Computed values

Q: What does DFT (PBEsol) give for ordered Mg0.6Hg0.4Se0.2Te0.8 (No. 160) (+2% biaxial strain in the (0001) plane, other dimensions held)?
A: The calculated electronic band gap is 0.30 eV.

Task: estimate the HSE06 hybrid DFT result for Hf3Zr6Ti3Fe2Se4 (P31m) (at 1.5 GPa).
Answer: calculated electronic band gap 0.00 eV

Task: estimate the HSE06 hybrid DFT result for Cl6KRbTi (No. 82) (on the lattice of RbKZrCl6).
Answer: calculated electronic band gap 3.69 eV

Task: estimate the vdW-DF-cx result for lutetium pyrogermanate (Lu2Ge2O7) (No. 96).
Answer: calculated electronic band gap 3.79 eV

Task: estimate the r2SCAN+rVV10 result for AgSbS2 (Pma2).
Answer: calculated electronic band gap 0.00 eV
Experiment gives AgSbS2 (phase not stated) a band gap of 1.73 eV.

Q: What does DFT (PBEsol) give for Co3Fe3Mn2 (No. 166) (remark: doubtful)?
A: The calculated electronic band gap is 0.00 eV.

Task: estimate the HSE06 hybrid DFT result for ordered ZnSe0.5S0.25Te0.25 (No. 121).
Answer: calculated electronic band gap 2.40 eV

Task: estimate the HLE17 result for LaZn3Al (I4mm) (+0.8% uniaxial strain along [110]).
Answer: calculated electronic band gap 0.00 eV